DFT results

Formula  Symmetry  Functional  Elastic constant C44 [GPa]  Poisson's ratio (Hill average)  Longitudinal speed of sound in a polycrystal [km/s]  Transverse speed of sound in a polycrystal [km/s]  Elastic Debye temperature [K]
YSc4GaN6  P-3m1  PET-OMAD-S (machine-learned potential)  100.7  0.253  8.222  4.728  695.5